DFT-r2SCAN run on MgScGaS4 (Pnma), Ga 2p core level, reference: gallium, in space group 64 finished: EB measured from E_VBM = 1116.34 eV, ΔBE = -0.06 eV, core-level binding energy shift due to initial-state effects = -1.20 eV, final-state contribution to the core-level shift = 1.14 eV
DFT-HSE06 run on high-temperature tetragonal La2NiO4, La 3d5/2 core level finished: EB measured from E_VBM = 827.03 eV